Calculated properties

* BaLaPt2Sb2 (space group P-3m1): r²SCAN+rVV10 imaginary part of the interband dielectric function at 0.5 eV 17, imaginary part of the interband dielectric function at 0.75 eV 19, imaginary part of the interband dielectric function at 1 eV 16, imaginary part of the interband dielectric function at 1.25 eV 22, imaginary part of the interband dielectric function at 1.5 eV 18, imaginary part of the interband dielectric function at 2 eV 9.0
* Al₅Ba₂SnSr₃ (space group No. 187): DFT-r2SCAN smallest aluminum–aluminum separation d_min 2.72 Å, distance between the nearest barium and aluminum atoms 3.43 Å, distance between the nearest strontium and tin atoms 3.43 Å, distance between the nearest strontium and aluminum atoms 3.44 Å
* I₆In₂MnPb (space group No. 146): r²SCAN+U+rVV10 mh* (ab plane) 4.3 mₑ, hole mass parallel to the c-axis 3.6 mₑ
* Am₂Ba₃Ir₂O₁₂Sr (space group No. 81): DFT-r2SCAN enthalpy of formation -2.47 eV atom⁻¹
* FePd3 (space group I4/mmm): DFT-r2SCAN K/G 2.74, longitudinal wave velocity 5.05 km s⁻¹, transverse wave speed cT 2.50 km s⁻¹, mean sound speed 2.81 km s⁻¹, Debye temperature TD 344 K, minimal lattice thermal conductivity (k_min) 0.95 W/m·K
* VO(HPO4)·4H2O (space group P-1): DFT-HSE06 calculated minimum direct band gap 4.06 eV
* CrWO4 (space group Cmmm): r²SCAN+U distance between the nearest tungsten and oxygen atoms 1.91 Å, distance between the nearest chromium and oxygen atoms 1.98 Å
* LaP₂Sb (space group No. 8): DFT-r2SCAN calculated bandgap energy 0.00 eV
* PrGa2Al2 (space group I4/mmm): DFT-r2SCAN enthalpy of formation -0.51 eV atom⁻¹
* cubic caesium lead chloride: r²SCAN with spin–orbit coupling spin splitting of the valence band 0.00 meV, valence-band linear Rashba/Dresselhaus spin-splitting coefficient 0.00 eV Å, conduction-band split-off energy 1.70 eV, spin splitting of the conduction band 0.00 meV, CB spin-splitting coefficient α 0.00 eV Å
* half-Heusler BiHoNi: DFT-r2SCAN mean Ho Bader volume 16.9 Å³, mean Ni Bader volume 17.4 Å³, mean Bi Bader volume 31.5 Å³
* rock-salt CaTe (space group Fm-3m): r²SCAN+rVV10 K/G 1.52, longitudinal wave velocity 4.24 km s⁻¹, transverse wave speed cT 2.51 km s⁻¹, mean sound speed 2.78 km s⁻¹, Debye temperature TD 261 K, minimal lattice thermal conductivity (k_min) 0.51 W/m·K